First-principles data

According to RPBE on r²SCAN geometries, interstitial Cd in CoSi2 (Fm-3m) (remark: not checked against measurements; it pushes an atom of Co off its site) has a solution energy (against bulk Cd) of 3.26 eV.
At the rev-vdW-DF2 level, an isolated Mo atom adsorbed on 1L-WS2 at +1.5% biaxial strain (remark: the same calculation in r2SCAN+rVV10 missed its lab check on barriers; the adatom is metastable, as it's lower once it enters or rearranges the surface; assumes that the spin changes freely along the path; functionals disagree on its spin) shows a hopping diffusion barrier in the easiest direction of 0.444 eV.
According to r2SCAN, an O atom (bonded to 3 In and 1 Zn; 3.96 Å from the defect) at interstitial H (charge +1; as a hydroxyl; nearest metals In at 2.6 Å, In at 2.6 Å, In at 2.8 Å, Zn at 2.9 Å and Zn at 3.1 Å) in amorphous InZnO_x (In/Zn = 1/1) (remark: such values missed their lab check; a learned potential made the glass) has a quadrupole coupling C_Q of ¹⁷O of 2.66 MHz and a field-gradient asymmetry η of 0.79.
According to r²SCAN+rVV10, a surface O atom (bonded to 3 Cu, and to B of the adsorbate; 0.1 Å below the adsorbate-free surface's top heavy atom) beside reacted B2H6 (rearranged) on clean Cu2O(111) slab (coverage 0.81 per nm²) (remark: another termination may be more stable; the surface is metastable, as it has a lower form; includes a rearrangement of the slab; other products may be lower) has a shortest bond length O-Cu of 1.86 Å, a longest bond length O-Cu of 1.89 Å and a bond length O-B (to the adsorbate) of 1.49 Å.
According to r2SCAN, C substituting for Si at the coincidence interface of C54 TiSi2(001) with bcc Ta(110) (substituting for Si 0.2 Å from the interface plane, one solute atom per 1.18 nm², matched at 6:15 surface cells, rotated by 10.7°, Ta strained by 1.6% and 0.2%, with a the shortest axis and c the longest) (remark: not checked against measurements; an idealized interface, with no sites tried inside the Ta; a lower, rearranged form isn't counted) has a segregation energy from its most stable form, off the lattice sites beside an empty Si site, in bulk TiSi2 (negative if bound) of -2.20 eV.
At the HSE06 level, aluminum-site magnesium neighboring aluminum-site zinc (Mg_Al–Zn_Al) in wurtzite AlN (in its lowest form at each charge) (remark: the spin is unsure; not checked against measurements) shows a transition level above valence band (+1/0) of 0.17 eV, a pressure coefficient of the transition level's height above the valence band (+1/0) of -4 meV/GPa and a pressure coefficient of the transition level's depth below the conduction band (+1/0) of 47 meV/GPa.
According to RPBE//r²SCAN+rVV10, the etch step (*N)2SiF2 + HF(g) + H2O(g) → (*N)SiF3 + *NH + H2O(g) (HF breaking the Si-N back bond, with H2O as the proton's relay; once the site has reacted with 1 HF; the site also has a dative bond to *NH2) on β-Si3N4(0001) surface with 6.0 NH2 and 6.0 NH groups per nm² (1.50 nm² cell) (remark: not checked against measurements) has a reaction energy (from the separated reactants to the separated products) of 0.36 eV and a reaction energy (from the separated reactants to the adsorbed products, before desorption) of 0.23 eV.
At the r²SCAN+rVV10 level, ZrO2 in the tetragonal P42/nmc structure with La replacing 6.25% of the cations and Cl replacing 3.12% of the anions (stress-free, one quasi-random Zr30La2O62Cl2 cell) (remark: the tetragonal cell is distorted, and is tetragonal only on average) shows a density of 5.986 g/cm³ and an effective polar phonon frequency of 252 cm-1.
According to r²SCAN on HSE06 geometries, Ir on Ti's site in rutile TiO2 (P42/mnm) (charge +2, spin 3/2, about D2h symmetry, nucleus: Ti with 6 O at 1.86 to 2.06 Å, 3.06 Å from the atom with the most spin, mean of 2 alike) has a net spin on the atom (in its Voronoi cell) of 0.004 electrons.
According to one-shot HSE06 on r²SCAN+rVV10 orbitals and geometries, a freestanding (010)-oriented antipolar Pbca ZrO2 thin film with a thickness of 6 cation layers (indexed on a 10.1 × 5.3 × 5.1 Å cell, with 2 HF taken up on each face per 51 Å² cell) (remark: not checked against measurements; the bare film is only metastable; sensitive to the arrangement of H) has a change in ionisation energy from the bare film (from the bulk band edge, mean of both faces) of -1.12 eV.
At the r2SCAN level, a Ga atom (bonded to 4 O; 3.34 Å from the defect) at an O vacancy holding one H (charge -1; as H on metal; the missing O was bonded to 3 In and 1 Ga; nearest metals Ga at 1.8 Å, In at 2.2 Å, In at 2.4 Å, In at 2.5 Å and Ga at 3.4 Å) in a-In–Ga–Zn–O with cation ratio In:Ga:Zn = 2:1:2 (remark: not checked against measurements; a learned potential made the glass; it may ionize in a larger cell; metals trap two of the electrons, and in HSE06 such forms are almost never as stable as charge +1; without the cell's charged background, about 0.2 eV higher per unit of positive charge; with the core hole its sign may differ) shows an initial-state Ga 1s binding-energy shift (relative to its element's mean in the defect-free film) of 0.16 eV and an initial-state Ga 1s binding-energy shift (relative to the same atom without the defect) of 0.09 eV.
According to rev-vdW-DF2//r²SCAN+rVV10, the reaction C2H5* + H* → C2H6(g) (recombinative desorption) at the two atoms of one dimer (Ga-C2H5 and As-H) on otherwise clean GaAs(001)-c(4×4)α (the dimer is the middle one of its block, 1.28 nm² cell) (remark: not checked against measurements; the surface rearranged as it relaxed) has a reaction energy (to the separated products) of -0.33 eV, a reaction energy (to the adsorbed products, before desorption) of -0.56 eV and a desorption energy of the gaseous product of 0.23 eV.
According to optB88-vdW//rev-vdW-DF2, adsorbed BH3 on Ir(111) bearing 1.9 preadsorbed 1,1,1,5,5,5-hexafluoroacetylacetonate (hfac) groups per nm² (1.61 nm² cell, hfac: hexafluoroacetylacetonate) (remark: the same calculation in rev-vdW-DF2 missed its lab check on clean surfaces; the clean surface's cell may differ in width) has a change in adsorption energy from the clean surface (positive if weaker) of 0.06 eV.
At the r²SCAN+rVV10 level, P_Se-substituted γ-InSe (R3m) at an P fraction of 3.12% on the Se site, 5.3×10²⁰ cm⁻³ (bulk layered crystal, periodic array of neutral dopants, site beside 3 In (in its layer's lower half, along z), at the undoped r2SCAN+rVV10 lattice, site symmetry 3m) (remark: not checked against measurements; another form is close in energy, and other methods may prefer it) shows a mean nearest-neighbor distance of P of 2.511 Å, a displacement of P from the lattice site of 0.06 Å, a mean nearest-neighbor distance of the replaced atom in the undoped host of 2.645 Å, a mean linear lattice strain if the cell were freed of -0.231 %, a lattice strain along c if the cell were freed of -1.200 % and a lattice strain perpendicular to c if the cell were freed of 0.254 %.
At the rev-vdW-DF2 on r²SCAN+rVV10 geometries level, the reaction Si-CH3 + HBr → Si-Br + CH4 of one molecule with one Si-CH3 bond in carbon-doped oxide (SiCOH) with one CH3 for every three Si (amorphous Si30C10O55H30 model) (at one 1.83 Å bond picked as typical, with the attacked Si bonded to 3 O and 1 C, and the leaving C to 3 H and 1 Si at angles of 110°, 110° and 112° to the bond) (remark: barely checked against measurements; the glass is a bond-switching model; probably about 0.2 eV too low, to judge by coupled cluster on molecules) shows a transition-state energy (relative to the free gas and the empty glass) of 1.68 eV and an activation barrier (from the molecule's lowest state beside the bond) of 1.57 eV.
According to PBEsol on rescaled r²SCAN geometries, an isolated [100] nanowire with a diameter of 0.62 nm, made of TaC (Fm-3m, No. 225) (12 atoms per repeat, as Ta6C6) (remark: this method missed its lab check on elements' work functions) has a work function of 3.46 eV.
According to HSE06//r²SCAN+rVV10, the reaction H(surface) + 1/2 Br2(g) → Br(surface) + 1/2 H2(g) on Ge(111):H (one H per top Ge atom) after 0.8 nm⁻² of the H is displaced by Br (1.25 nm² cell) (remark: r2SCAN+rVV10 missed its lab check on metals) has a mean reaction energy (from zero up to this coverage) of -1.26 eV.
According to HSE06 on r²SCAN geometries, an In atom (bonded to 5 O and 1 H; to 6 O without the defect; 2.07 Å from the defect) at an O vacancy holding one H (charge -1; as H on metal; the missing O was bonded to 1 In, 1 Ga and 2 Zn; nearest metals Ga at 2.0 Å, Zn at 2.1 Å, Zn at 2.1 Å, In at 2.5 Å and Ga at 3.3 Å) in amorphous In-Ga-Zn oxide (In:Ga:Zn = 3:1:2) (remark: such values missed their lab check, which had only other elements; a learned potential made the glass; it may ionize in a larger cell; metals trap two of the electrons, and in HSE06 such forms are almost never as stable as charge +1) has a quadrupole coupling C_Q of ¹¹⁵In of -174 MHz.
At the r2SCAN level, interstitial Mg in amorphous WO3 (charge +2, Fermi level at mid-gap, mean over cells' lowest sites) (remark: not checked against measurements; a learned potential made the glass) shows a solution energy (against bulk Mg) of -6.88 eV and a solution energy (against a free Mg atom) of -8.59 eV.
According to RPBE//r²SCAN+rVV10, the etch step *OH + *OH → *O + H2O(g) (H2O forming from OH and a neighbouring OH; once the site has reacted with 2 HF) on bare (100) facet of NiO (1.38 nm² cell) (remark: not checked against measurements; no Hubbard U; the initial surface may have a lower form; the reference surface relaxed to a lower form) has a reaction energy (to the separated products) of 0.77 eV.
According to transition-state theory on RPBE//r²SCAN+rVV10, the etch step (*Ge)(*Si)(*SiH)GeH + H2O(g) → (*Si)(*SiH)GeH(OH) + *GeH (H2O breaking the Ge-Ge back bond) on (2×1)-reconstructed Si0.5Ge0.5(100) surface with each dimer atom terminated by one hydrogen atom (at the Ge that starts bonded to H at 1.54, Si at 2.40, Si at 2.46 and Ge at 2.44 Å, whose 2.44 Å bond breaks, 1.22 nm² cell) (remark: r2SCAN+rVV10 missed its lab check on barriers; one random arrangement of the alloy) has a log10 of the rate of crossing the barrier in s⁻¹ (from the gas at 1 Torr, per free site, 25 °C) of -28.4, a log10 of the rate of crossing the barrier in s⁻¹ (from the gas at 1 Torr, per free site, 250 °C) of -15.2 and a log10 of the rate of crossing the barrier in s⁻¹ (from the gas at 1 Torr, per free site, 600 °C) of -8.1.
According to rev-vdW-DF2, an adsorbate layer of C2H5 on Ni2Al3(10-11) with Al termination (1.21 nm² cell) has a work function (4.1 per nm²) of 4.20 eV, a mean Bader charge per adsorbate (4.1 per nm²) of -0.73 e, a work function (5.0 per nm²) of 4.07 eV, a mean Bader charge per adsorbate (5.0 per nm²) of -0.72 e, a work function (5.8 per nm²) of 4.17 eV and a mean Bader charge per adsorbate (5.8 per nm²) of -0.71 e.
According to HSE06 on r²SCAN geometries, interstitial Cu at the core of the 90° Shockley partial dislocation with Al core atoms in AlAs (F-43m, No. 216) (Burgers vector 1/6⟨112⟩, line along ⟨110⟩, glide plane (111), core structure: glide set, with the double-period reconstruction, one defect per 16.1 Å of line) (remark: the same calculation in r2SCAN missed its lab check in Si; includes the potential of a charged line, which depends on the cell) has a binding energy to the dislocation (positive if they attract, Fermi level 0.94 eV above the valence band) of 0.92 eV and a binding energy to the dislocation (positive if they attract, Fermi level 1.68 eV above the valence band) of 0.92 eV.
According to rev-vdW-DF2, Si(CH3)(OC(CH3)(CHC(CH3)(O)))* → SiOC(CH3)(CHC(CH3)(O))* + CH3* on Pt(111) (remark: not checked against measurements) has a reaction energy (each species adsorbed separately) of 0.62 eV.